Calculated properties

marcasite-type RuSb2, (010) slab, Sb termination above Ru by r²SCAN => work function 4.80 eV